DFT results

When the etch step (*N)3SiF + HF(g) → (*N)2SiF2 + *NH (HF breaking the Si-N back bond, with a neighbouring group of the surface as the proton's relay) on (10-10)-oriented β-Si3N4 covered by NH2 and NH species at respective areal densities of 4.5 and 4.5 per nm² (computational cell spanning 1.32 nm² in the surface plane) is calculated with HSE06-D3(BJ)//r²SCAN+rVV10, the calculated gap of the thin slab with its surface states (before the step) is 4.85 eV, the highest occupied level of the slab (before the step, relative to vacuum) is -5.67 eV, the lowest unoccupied level of the slab (before the step, relative to vacuum) is -0.82 eV and the calculated gap of the thin slab with its surface states (with the products adsorbed) is 4.80 eV.
We ran HSE06-D3(BJ)//r²SCAN+rVV10 on the reaction Si-O-H* + SiH3(NiPr2) → Si-O-SiH3* + HNiPr2 (next cycle's ligand exchange; following O-H* + SiCl4 → O-SiCl3* + HCl and then O-SiCl3* + H2O → O-SiCl2(OH)* + HCl and then O-SiCl2(OH)* + H2O → O-SiCl(OH)2* + HCl and then O-SiCl(OH)2* + H2O → O-Si(OH)3* + HCl; the grafted Si is bonded to one O of the surface) on α-cristobalite SiO2(101) with 4.9 single silanols per nm² (1.63 nm² cell) and found that its calculated gap of the thin slab with its surface states (before the step) is 7.65 eV, its highest occupied level of the slab (before the step, relative to vacuum) is -8.90 eV, its lowest unoccupied level of the slab (before the step, relative to vacuum) is -1.25 eV, its calculated gap of the thin slab with its surface states (after the step, with any gaseous product gone) is 7.20 eV, its highest occupied level of the slab (after the step, with any gaseous product gone, relative to vacuum) is -8.69 eV and its lowest unoccupied level of the slab (after the step, with any gaseous product gone, relative to vacuum) is -1.50 eV.
When the etch step (*Si)(*SiH)2SiH + F(g) → (*Si)(*SiH)2Si• + HF(g) (F• taking H) on H-terminated Si(110) (one H per surface Si atom) (computational cell spanning 1.25 nm² in the surface plane) is calculated with HSE06-D3(BJ)//r²SCAN+rVV10 (remark: its k-points omit Γ, so the gap may be too wide), the calculated gap of the thin slab with its surface states (before the step) is 2.51 eV, the highest occupied level of the slab (before the step, relative to vacuum) is -5.54 eV, the lowest unoccupied level of the slab (before the step, relative to vacuum) is -3.03 eV, the calculated gap of the thin slab with its surface states (after the step, with any gaseous product gone) is 1.57 eV, the highest occupied level of the slab (after the step, with any gaseous product gone, relative to vacuum) is -5.28 eV and the lowest unoccupied level of the slab (after the step, with any gaseous product gone, relative to vacuum) is -3.71 eV.
We ran HSE06-D3(BJ)//r²SCAN+rVV10 on the etch step (*Si)GeH3 + H(g) → *Si• + GeH4(g) (H• breaking the last Ge-Si back bond, from the Ge side; once the site has reacted with 2 H2) on (2×1)-reconstructed Si0.5Ge0.5(100) surface with each dimer atom terminated by one hydrogen atom (pre-reaction Ge–H 1.53/1.53/1.54 Å, Ge–Si 2.40 Å at the reacting Ge, 2.40 Å bond cleaved, 1.22 nm² in-plane cell) (remark: its k-points omit Γ, so the gap may be too wide; one random arrangement of the alloy) and found that its calculated gap of the thin slab with its surface states (before the step) is 2.21 eV, its highest occupied level of the slab (before the step, relative to vacuum) is -5.32 eV and its lowest unoccupied level of the slab (before the step, relative to vacuum) is -3.11 eV.